When CuC2NH2Br (P-1) is calculated with r2SCAN+rVV10, the quadrupole coupling size (N) is 3.62 MHz, the highest NQR line (N) is 3.06 MHz, the field gradient Vzz (Br) is -17.1 ×10²¹ V/m², the field gradient's asymmetry (Br) is 0.92, the quadrupole coupling size (Br) is 128 MHz and the highest NQR line (Br) is 72.4 MHz.
When KOsF6 (R-3) is calculated with r²SCAN, the energy of formation is -2.41 eV/atom.
We ran r²SCAN on the Hf-Rh-In compound Hf4Rh2In5 (P2/m) and found that its volume is 20.8 Å³/atom.
When the Cr-Ru-Rh-Ga compound CrRuRhGa (F-43m) is calculated with r²SCAN, the nearest neighbours (Cr–Rh) is 2.59 Å, the nearest neighbours (Cr–Ru) is 2.59 Å and the nearest neighbours (Ru–Ga) is 2.59 Å.
When Ba2RhAu3In4 (P-4m2) is calculated with r²SCAN, the mean Bader charge (Ba) is 1.32 e, the mean Bader charge (Rh) is -0.79 e, the mean Bader charge (Au) is -1.08 e and the mean Bader charge (In) is 0.35 e.
We ran r²SCAN on CuFeCrS4 (copper iron chromium sulfide) (P4122) and found that its elastic constant (C11) is 161 GPa, its elastic constant (C12) is 59.1 GPa, its elastic constant (C13) is 66.5 GPa, its elastic constant (C33) is 150 GPa, its elastic constant (C44) is 46.6 GPa and its elastic constant (C66) is 39.9 GPa.
When Y4PTe2Se (P2/m) is calculated with r2SCAN+rVV10, the plasma frequency is 3.25 eV, the rms Fermi velocity is 5.39 ×10⁵ m/s, the resistivity times mean free path is 26.5 ×10⁻¹⁶ Ω m², the lowest plasma frequency is 2.39 eV, the highest plasma frequency is 3.70 eV and the resistivity times mean free path along best axis is 20.7 ×10⁻¹⁶ Ω m².
We ran r²SCAN on TaIrB (tantalum iridium boride) (Pmma) and found that its interband ε2 (0.5 eV) is 52, its interband ε2 (0.75 eV) is 43, its interband ε2 (1 eV) is 36, its interband ε2 (1.25 eV) is 30, its interband ε2 (1.5 eV) is 23 and its interband ε2 (2 eV) is 24.